First-principles data

B2 NiAl (Pm-3m), Be substituting for Ni, 1 in 16 by PET-OMat-S (machine-learned potential) -> energy of substitution 1.34 eV